Calculations on a Ga atom (bonded to 4 O; 2.54 Å from the defect) at two interstitial H from a split H2 (charge 0; as one H on metal and a hydroxyl; the metals nearest to either H are Ga at 1.6 Å, Ga at 2.4 Å, Ga at 2.5 Å, Zn at 2.8 Å and Ga at 3.0 Å) in Ga-Zn-O in the amorphous phase (Ga:Zn at. ratio 5:1) with LAK on r2SCAN geometries (remark: such values missed their lab check; a learned potential made the glass) yield a quadrupole coupling C_Q of ⁷¹Ga of 19.5 MHz.

With HSE06 on r2SCAN geometries, we obtain for a Ga atom (neighbours O at 1.81, 1.82, 1.86 and 1.92 Å; nearest metal Ga at 2.76 Å; 2.17 Å from the defect) at an O vacancy (charge +2; the missing O was bonded to 1 In and 2 Ga; nearest metals Ga at 2.2 Å, In at 2.3 Å, Ga at 2.7 Å, Ga at 2.9 Å and Ga at 3.3 Å) in In-Ga-O in the amorphous phase (In:Ga at. ratio 1:5) (remark: such values missed their lab check; a learned potential made the glass; the sign means little, as η is near 1) a quadrupole coupling C_Q of ⁷¹Ga of 22.1 MHz and a field-gradient asymmetry η of 1.

With HSE06 on r2SCAN geometries, we obtain for a Ga atom (with a share of the trapped electrons; neighbours O at 1.80, 1.83, 1.85 and 1.88 Å; nearest metal Ga at 2.90 Å; 2.29 Å from the defect) at an O vacancy (charge 0; the missing O was bonded to 4 Ga; nearest metals Ga at 2.0 Å, Ga at 2.1 Å, Ga at 2.3 Å, Ga at 2.3 Å and Ga at 3.1 Å) in amorphous Ga2O3 (a-Ga2O3) (remark: such values missed their lab check; a learned potential made the glass) a quadrupole coupling C_Q of ⁷¹Ga of 14.8 MHz and a field-gradient asymmetry η of 0.77.

Calculations on a Ga atom (bonded to 6 O; 3.76 Å from the defect) at an O vacancy (charge +2; the missing O was bonded to 2 Ga and 2 Zn; nearest metals Ga at 2.2 Å, Zn at 2.4 Å, Ga at 2.4 Å, Zn at 2.7 Å and Zn at 2.8 Å) in Ga-Zn-O in the amorphous phase (Ga:Zn at. ratio 2:1) with r2SCAN meta-GGA (remark: such values missed their lab check; a learned potential made the glass) yield a quadrupole coupling C_Q of ⁷¹Ga of 13.0 MHz and a field-gradient asymmetry η of 0.74.

With r2SCAN meta-GGA, we obtain for a Ga atom (bonded to 5 O; to 4 O without the defect; 2.53 Å from the defect) at interstitial H (charge -1; as a hydroxyl; nearest metals Ga at 2.3 Å, Ga at 2.5 Å, Ga at 2.5 Å, Ga at 2.6 Å and Ga at 2.7 Å) in non-crystalline In–Ga–Zn oxide with [In]:[Ga]:[Zn] = 1:4:1 (remark: such values missed their lab check; a learned potential made the glass; it may ionize in a larger cell; metals trap two of the electrons, and in HSE06 such forms are almost never as stable as charge +1) a quadrupole coupling C_Q of ⁷¹Ga of -31.2 MHz and a field-gradient asymmetry η of 0.87.

Calculations on a Ga atom (with a share of the trapped electrons; neighbours O at 1.86, 1.87 and 1.89 Å; H at 1.53 Å; nearest metal Zn at 2.90 Å; 1.53 Å from the defect) at an O vacancy with one H 3.9 Å away (charge -1; as H on metal; the missing O was bonded to 3 Ga; the metals nearest to the vacant site are Ga at 1.3 Å, Ga at 1.5 Å, Zn at 1.8 Å, Zn at 3.2 Å and Zn at 3.3 Å) in Ga-Zn-O in the amorphous phase (Ga:Zn at. ratio 1:1) with HSE06 on r2SCAN geometries (remark: such values missed their lab check; a learned potential made the glass; metals trap two of the electrons) yield a quadrupole coupling C_Q of ⁷¹Ga of -27.6 MHz and a field-gradient asymmetry η of 0.37.

With LAK on r2SCAN geometries, we obtain for a Ga atom (with a share of the trapped electrons; neighbours O at 1.84, 1.89 and 1.91 Å; nearest metal In at 2.70 Å; 1.37 Å from the defect) at an O vacancy with one H 3.8 Å away (charge -1; as H on metal; the missing O was bonded to 3 Ga; the metals nearest to the vacant site are Ga at 1.4 Å, In at 2.1 Å, Zn at 2.4 Å, Ga at 3.3 Å and Ga at 3.4 Å) in non-crystalline In–Ga–Zn oxide with [In]:[Ga]:[Zn] = 1:3:2 (remark: such values missed their lab check; a learned potential made the glass; metals trap two of the electrons, and in HSE06 such forms are almost never as stable as charge +1) a quadrupole coupling C_Q of ⁷¹Ga of 15.1 MHz and a field-gradient asymmetry η of 0.69.

Calculations on a Ga atom (bonded to 5 O; 3.60 Å from the defect) at an O vacancy holding one H (charge +1; as H on metal; the missing O was bonded to 3 In and 1 Ga; nearest metals In at 2.2 Å, In at 2.2 Å, In at 2.2 Å, Ga at 2.3 Å and Ga at 4.0 Å) in In-Ga-O in the amorphous phase (In:Ga at. ratio 2:1) with r2SCAN meta-GGA (remark: such values missed their lab check; a learned potential made the glass) yield a quadrupole coupling C_Q of ⁷¹Ga of 17.4 MHz and a field-gradient asymmetry η of 0.51.

With r2SCAN meta-GGA, we obtain for a Ga atom (bonded to 6 O at 1.91 to 2.17 Å) in In-Ga-O in the amorphous phase (In:Ga at. ratio 1:2) (defect-free, quenched sample 4) (remark: such values missed their lab check; a learned potential made the glass) a quadrupole coupling C_Q of ⁷¹Ga of -6.3 MHz and a field-gradient asymmetry η of 0.81.

With HSE06 on r2SCAN geometries, we obtain for a Ga atom (bonded to 4 O; 3.46 Å from the defect) at interstitial H (charge -1; as a hydroxyl; nearest metals In at 2.3 Å, Ga at 2.5 Å, Ga at 2.6 Å, Ga at 2.7 Å and Zn at 3.0 Å) in non-crystalline In–Ga–Zn oxide with [In]:[Ga]:[Zn] = 2:3:1 (remark: such values missed their lab check; a learned potential made the glass; metals trap two of the electrons, and in HSE06 such forms are almost never as stable as charge +1; includes a lasting rearrangement of the glass; the sign means little, as η is near 1) a quadrupole coupling C_Q of ⁷¹Ga of -14.9 MHz.